crystal & space group & functional & theoretical energy band gap [eV] \\
\hline
ScPdAg & P63/mmc & HSE12 & 0.0 \\